DFT results

dried amorphous SiO2, with strained, exposed Si and 1.4 free OH per nm², C atom (bonded to 3 H and C; one of 4 alike) of intact adsorbed Zr(NEtMe)4, coverage 0.69 per nm² by r²SCAN on r²SCAN+rVV10 geometries (remark: one small patch, and a learned potential made the glass; the surface is metastable, as it has a lower form; at best metastable, as a reacted form is lower) -> Bader charge of C (ground state) 0.00 e, Bader charge of C (with the core hole, counting its charge) -1.12 e, adsorbate's gain of Bader electrons with the core hole (which overstates the charge transfer) 0.07, range of the initial-state C 1s shifts over the like atoms (highest less lowest) 0.25 eV